Simulation summary

bare W(110), reaction Hf(NMe2)4 → C8H23HfN4* + H* (by C-H scission; Hf(NMe2)4 = tetrakis(dimethylamido)hafnium) at a full inhibitor layer of thiophene (bound by thiophene → C4H4S*; 2.7 per nm²), 1.48 nm² cell, gas at 10 Pa / transition-state theory on rev-vdW-DF2//r2SCAN+rVV10 (remark: not checked against measurements; assumes that the H is carried off; with estimated vibrations) / log10 of the net rate per site in s⁻¹, ignoring competing reactions (150 °C) -7.8 / log10 of the net rate per site in s⁻¹, ignoring competing reactions (250 °C) -7.6 / log10 of the net rate per site in s⁻¹, ignoring competing reactions (350 °C) -7.4
gaseous Mo(dmae)2, name: bis(2-dimethylaminoethoxo)molybdenum / ωB97M-V//ωB97X-D3(BJ) (remark: a ground state's spin is unsure) / electronic energy of the triplet relative to the quintet 0.11 eV
SO<sub>2</sub>⁻(g) → SO⁻(g) + O(g) / ωB97M-V//ωB97X-D3(BJ) (remark: not checked against measurements) / dissociation energy at 0 K 5.55 eV
tetragonal tantalum phosphide (I4<sub>1</sub>md, No. 109), suspended (001)-oriented film, 1.71 nm in thickness,, asymmetric slab of 12 atomic layers, Ta-terminated top surface, T = 300 K, transport along the lower-conductivity in-plane <100> direction / DFT (r2SCAN) (remark: not checked against measurements; magnetic here, unlike the bulk, perhaps spuriously; functionals differ widely on its moments) / ballistic conductance per width 6.41 G₀/nm / ballistic conductance per cross-sectional area 0.290 ×10¹⁵ S/m² / ratio to the bulk's ballistic conductance per area 5.69 / ratio to the bulk's conductivity (at the same constant relaxation time) 3.73 / share of the ballistic conductance in the majority spin channel 48 %
oxidation of the Ge–Sn bond in the GeSn cluster model GeH<sub>3</sub>-SnH<sub>3</sub> by H<sub>2</sub>O<sub>2</sub> in aqueous solution, single-step oxidation in 1 M etchant, 3 extra water molecules treated explicitly / ωB97M-V/C-PCM//B3LYP-D4 (remark: this method missed its lab check; the change with temperature is unreliable) / log10 of the Eyring rate per bond in s⁻¹ (80 °C, 1 mol/L of etchant) -12.1
reaction H<sub>2</sub>* + O* → OH* + H* on Al-terminated RuAl(100) / rev-vdW-DF2 (remark: not checked against measurements) / reaction energy (each species adsorbed separately) -0.41 eV
free pair of neutral calcium and indium atoms, collision: head-on, energy: CM frame, electronic state: lowest found / scalar-relativistic ωB97M-V (remark: not checked against measurements) / distance of closest approach (at 1000 eV) 0.600 Å / distance of closest approach (at 3000 eV) 0.4082 Å
low-density amorphous InGaZnO<sub>4</sub> (5.53 g/cm³), O atom (bonded to 2 In and 1 Zn at 1.94 to 2.07 Å), undefected host, quenched structure no. 5 / DFT (r2SCAN) (remark: such values missed their lab check; a learned potential made the glass) / quadrupole coupling C_Q of ¹⁷O 4.75 MHz / field-gradient asymmetry η 0.07